formula; case; functional; remark; result
adlayer of ScCp on Sc/Si-terminated ScSi(010) (axes c < a < b); 1.16 nm² cell; r2SCAN+rVV10//rev-vdW-DF2; "not checked against measurements; lies above a mixture of thinner and denser layers in rev-vdW-DF2; may be too high, as it was run without spin"; mean formation energy per adsorbate at 1.7 per nm², against Sc(s), CH4(g) and H2(g) 4.69 eV
Al(CH3)-covered Co(0001); 0.85 nm² cell; r2SCAN+rVV10//rev-vdW-DF2; "not checked against measurements; at best metastable in rev-vdW-DF2; a forced packing, past saturation; its magnetic state may differ from rev-vdW-DF2's"; mean formation energy per adsorbate at 11.8 per nm², against Al(s), CH4(g) and H2(g) 0.16 eV
adlayer of IrCp on Ir(211); 1.82 nm² cell; optB88-vdW//rev-vdW-DF2; "not checked against measurements; lies above a mixture of thinner and denser layers in rev-vdW-DF2"; mean formation energy per adsorbate at 3.8 per nm², against Ir(s), CH4(g) and H2(g) 4.92 eV
adsorbed layer of F atoms on Si/Ti-terminated Ti5Si3(0001); 1.44 nm² cell; optB88-vdW//rev-vdW-DF2; "not checked against measurements; the surface itself rearranges; its magnetic state may differ from rev-vdW-DF2's"; adsorbate formation energy averaged over the layer, 14.6 nm⁻², with the chemical potential set by F2(g) -4.03 eV
SiH/NiSi2(111) adlayer system with Si termination; 1.15 nm² cell; rev-vdW-DF2; "not checked against measurements; at best metastable in rev-vdW-DF2"; adlayer formation energy per adsorbate at 11.3/nm², with gaseous SiH4 and H2 as reference states -0.17 eV
layer of Cl adatoms on the (111) surface of Cu; 0.9 nm² cell; optB88-vdW//rev-vdW-DF2; "at best metastable in rev-vdW-DF2; lies above a mixture of thinner and denser layers in rev-vdW-DF2"; adsorbate formation energy averaged over the layer, 11.1 nm⁻², with the chemical potential set by Cl2(g) -1.21 eV
an adlayer of NH2 on Si-terminated IrSi(011) (axes b < a < c); 1.57 nm² cell; rev-vdW-DF2; "not checked against measurements; the surface itself rearranges; may be far too high, as forms that rebuild the surface were set aside"; adlayer formation energy per adsorbate at 14.6/nm², with gaseous NH3 and H2 as reference states -0.02 eV
layer of Al adatoms on the (321) surface of Mo; 1.11 nm² cell; optB88-vdW//rev-vdW-DF2; "not checked against measurements; lies above a mixture of thinner and denser layers in rev-vdW-DF2"; "ΔE_f per adsorbate at 3.6 nm^-2 vs. Al(s), mean -1.38 eV; ΔE_f per adsorbate at 7.2 nm^-2 vs. Al(s), mean -1.27 eV; ΔE_f per adsorbate at 9.0 nm^-2 vs. Al(s), mean -1.18 eV; ΔE_f per adsorbate at 11.7 nm^-2 vs. Al(s), mean -1.04 eV; ΔE_f per adsorbate at 12.6 nm^-2 vs. Al(s), mean -0.98 eV; ΔE_f per adsorbate at 14.4 nm^-2 vs. Al(s), mean -0.87 eV"